Calculated properties

formula & symmetry & case & method & remark & formation energy from the elements [eV per atom] \\
\hline
ZrRh$_{6}$Ga & P4/mmm & - & PET-OMat-S (machine-learned potential) & - & -0.48 \\
Al$_{4}$Ir$_{3}$RhCo$_{2}$ & Amm2 & - & MACE-MPA-0 (machine-learned potential) & - & -0.55 \\
BaSrZr$_{2}$O$_{6}$ & Pmma & ordered Pmma structure with 67% unlike-atom pairs & r2SCAN & - & -3.63 \\
FeCoNi$_{4}$ & Pmmm & - & r2SCAN & - & -0.05 \\
Ru$_{2}$CoNi$_{4}$ & Imm2 & - & PBEsol & - & 0.11 \\
NaLaSn$_{2}$O$_{6}$ & P4/mmm & - & PBEsol & - & -2.17 \\
SnGe$_{8}$Si$_{3}$ & P3m1 & - & HSE06 & doubtful: it includes the strain energy of another functional's geometry & 0.06 \\
Cu$_{5}$Ir & Cmmm & - & vdW-DF & doubtful: it includes the strain energy of another functional's geometry & 0.12 \\
rhenium ditelluride (ReTe$_{2}$) & P6$_{3}$/mmc & - & r²SCAN+rVV10 & - & 0.16 \\
GeSi$_{7}$C$_{2}$ & Cm & - & PBEsol & - & 0.24 \\
Li$_{2}$Ge$_{2}$S$_{3}$ & C2/m & - & PET-MAD-S 1.6 (machine-learned potential) & - & -0.75 \\
Cd$_{5}$SnS$_{5}$Te & P3m1 & - & LDA & doubtful: it includes the strain energy of another functional's geometry & -0.46 \\
Y$_{6}$Al$_{2}$CN & P4/mmm & - & PBEsol & - & -0.75 \\
AlWTiHf$_{2}$N$_{5}$ & Imm2 & - & PBEsol & - & -1.41 \\
BaSe$_{6}$ & C2/c & - & PBEsol & - & -0.52 \\
PbCd$_{2}$ZnSe$_{4}$ & Pm & - & SevenNet-l3i5 (machine-learned potential) & - & -0.57 \\
CrTa2Se4 & C2/m & - & PET-OMat-S (machine-learned potential) & - & -0.65 \\
Zr$_{2}$Ni$_{2}$Cu & C2/c & - & r²SCAN+rVV10 & doubtful: it includes the strain energy of another functional's geometry & -0.33 \\
W$_{5}$Mo$_{3}$ & P4/mmm & - & SevenNet-l3i5 (machine-learned potential) & - & -0.03 \\
LaPd$_{5}$Al$_{4}$ & P4/mmm & - & PET-OMat-S (machine-learned potential) & - & -0.81 \\
beta-lutetium pyrosilicate & - & - & vdW-DF-C09 & doubtful: it includes the strain energy of another functional's geometry & -3.33 \\
CaCuAl$_{4}$Ge$_{2}$ & R$\bar{3}$m & - & AM05 & doubtful: it includes the strain energy of another functional's geometry & -0.28 \\
Mg$_{2}$Sc$_{2}$Ta & I4/mmm & - & OFR2 & - & 0.03 \\
CsZn₂I₅ & #5 & - & HSE06 & - & -1.08 \\
Zr$_{2}$CoRh & Cmmm & - & AM05 & doubtful: it includes the strain energy of another functional's geometry & -0.51 \\
HfTaSe$_{3}$Te & Pm & - & MS-B86bl & doubtful: it includes the strain energy of another functional's geometry & -0.86 \\
K$_{2}$CdGeSe$_{4}$ & I$\bar{4}$ & - & LDA & - & -0.75 \\
Ba$_{2}$Co$_{3}$Sb$_{2}$O$_{2}$ & I4/mmm & - & rMS-RPBEl & doubtful: it includes the strain energy of another functional's geometry & -0.91 \\
Al$_{8}$P$_{5}$As$_{3}$ & Amm2 & ordered Amm2 structure with 38% unlike-atom pairs & HSE06 & - & -0.69 \\
RhTeBr & P3m1 & - & RPA@r²SCAN & - & -0.55 \\
FeNiSe$_{4}$ & P2$_{1}$/c & - & PBEsol & - & -0.36 \\
LaPd$_{3}$Ni$_{2}$ & P6/mmm & - & BLYP & doubtful: it includes the strain energy of another functional's geometry & -0.42 \\